DFT results

We ran harmonic transition-state theory on RPBE//rev-vdW-DF2 on H2(ads) → 2 H(ads) on Rh(111) covered with 4.0 CHC nm⁻² (1.01 nm² cell) (remark: the surface itself rearranges; an adsorbed state may be short-lived) and found that its log10(kf/s⁻¹) at 200 °C is 13.0, its log10(kf/s⁻¹) at 300 °C is 13.1 and its log10(kf/s⁻¹) at 400 °C is 13.1. We ran harmonic transition-state theory on RPBE//rev-vdW-DF2 on the reaction Ir(acac)(CO)2* → Ir(acac)(CO)* + CO* on Ir(111) precovered with 2.5 acac per nm² (1.61 nm² cell, acac: acetylacetonate) (remark: may be too fast, as any rise to the separated fragments isn't counted; the reactant is unbound in this method, so this means little) and found that its log10(kf/s⁻¹) at 200 °C is 13.0, its log10(kf/s⁻¹) at 300 °C is 13.1 and its log10(kf/s⁻¹) at 400 °C is 13.1. When the reaction H2O2* → 2 OH* on Mo(110) precovered with 12.5 CO per nm² (1.12 nm² cell) is calculated with harmonic transition-state theory on optB88-vdW//rev-vdW-DF2 (remark: the same calculation in rev-vdW-DF2 missed its lab check on clean surfaces' barriers; no saddle was found on the path), the log10(kf/s⁻¹) at 200 °C is 13.0, the log10(kf/s⁻¹) at 300 °C is 13.1, the log10(kf/s⁻¹) at 400 °C is 13.1 and the log10 of the reverse rate constant in s⁻¹ at 300 °C, per site at unit coverages is -27.5. We ran harmonic transition-state theory on RPBE//rev-vdW-DF2 on the decomposition HCOOH* → HCO* + OH* at 1.8 (Cp) nm⁻² precoverage on Ru(10-15) (1.69 nm² cell) and found that its log10(kf/s⁻¹) at 200 °C is 7.3, its log10(kf/s⁻¹) at 300 °C is 8.4, its log10(kf/s⁻¹) at 400 °C is 9.1 and its log10 of the reverse rate constant in s⁻¹ at 300 °C, per site at unit coverages is 3.4.